Calculations on tetragonal Bi2La4Te (I-42d) with r2SCAN+rVV10 yield a volume of 33.1 Å³/atom. Calculations on tetragonal OsBa3O7 (P4/mbm) with r2SCAN meta-GGA yield a volume of 15.9 Å³/atom.